La8CoRh2Pt in P2/m was studied in r2SCAN meta-GGA, where its average volume of lanthanum atoms by Bader partitioning equals 30.4 Å^3, its average volume of cobalt atoms by Bader partitioning equals 29.5 Å^3, its average volume of rhodium atoms by Bader partitioning equals 36.4 Å^3 and its average volume of platinum atoms by Bader partitioning equals 40.6 Å^3.

Within r²SCAN+rVV10, LiTl2USe4 in P2/m is found to have an average volume of lithium atoms by Bader partitioning of 4.0 Å^3, an average volume of thallium atoms by Bader partitioning of 29.8 Å^3, an average volume of uranium atoms by Bader partitioning of 19.9 Å^3 and an average volume of selenium atoms by Bader partitioning of 33.2 Å^3.

Within r2SCAN meta-GGA, Ba2B6O9(OH)4 in P21 is found to have an average volume of barium atoms by Bader partitioning of 24.1 Å^3, an average volume of hydrogen atoms by Bader partitioning of 2.0 Å^3, an average volume of boron atoms by Bader partitioning of 1.3 Å^3 and an average volume of oxygen atoms by Bader partitioning of 14.2 Å^3.

Within r2SCAN meta-GGA, Sr2Pd3Si5 in Ibam is found to have an average volume of strontium atoms by Bader partitioning of 17.1 Å^3, an average volume of palladium atoms by Bader partitioning of 20.9 Å^3 and an average volume of silicon atoms by Bader partitioning of 17.2 Å^3.